Calculated properties

* NbWS4 (R3m, rhombohedral), selenium replacing sulfur (SeS) (site 3 of 8), 1 of 24 replaced: PET-OMat-S (machine-learned potential) (remark: doubtful: it includes the strain energy of another functional's geometry) substitution energy 0.34 eV
* Pt3In2 (P6_3/mmc, hexagonal), rhenium replacing platinum (RePt), 1 of 24 replaced: DFT (PBEsol) substitution energy 2.75 eV
* BaIr (P6_3/mmc, hexagonal), platinum replacing iridium (PtIr) (site 1 of 2), 1 of 16 replaced: hybrid DFT (HSE06) (remark: doubtful: the cell isn't fully relaxed) substitution energy -1.70 eV
* fischesserite Ag3AuSe2, lead replacing gold (PbAu), 1 of 4 replaced: mBEEF (remark: doubtful: it includes the strain energy of another functional's geometry) substitution energy 0.96 eV
* LaCo3CuC (P6/mmm, hexagonal), boron replacing carbon (BC), 1 of 6 replaced: DFT (PBEsol) substitution energy -0.30 eV
* Sb4Te3 (R-3m, rhombohedral), phosphorus replacing tellurium (PTe) (3-fold site), 1 of 12 replaced: vdW-DF-cx (remark: doubtful: it includes the strain energy of another functional's geometry) substitution energy 0.52 eV
* La2Cu2O5 (Pbam, orthorhombic), cobalt replacing copper (CoCu), 1 of 8 replaced: r²SCAN+rVV10 (remark: doubtful: the cells may be in different spin or electronic states, so their differences needn't come from the stated change) substitution energy -1.40 eV
* VHf2TaC4 (R-3m, rhombohedral), niobium replacing hafnium (Nb_Hf), 1 of 8 replaced: DFT (r2SCAN) substitution energy 0.91 eV
* BeZn4Te5 (R3m, rhombohedral), lithium replacing zinc (LiZn) (site 3 of 4), 1 of 16 replaced: SevenNet-l3i5 (machine-learned potential) substitution energy -0.34 eV
* MgPd7As2Te2 (I4/mmm, tetragonal), selenium replacing tellurium (SeTe), 1 of 4 replaced: N12 (remark: doubtful: it includes the strain energy of another functional's geometry) substitution energy 0.37 eV
* zircon (ZrSiO4), rhodium replacing silicon (RhSi), 1 of 6 replaced: DFT (r2SCAN) substitution energy 9.67 eV
* β-PbO (Pbcm, orthorhombic), palladium replacing lead (PdPb), 1 of 16 replaced: PET-OMat-S (machine-learned potential) (remark: doubtful: it includes the strain energy of another functional's geometry) substitution energy 2.19 eV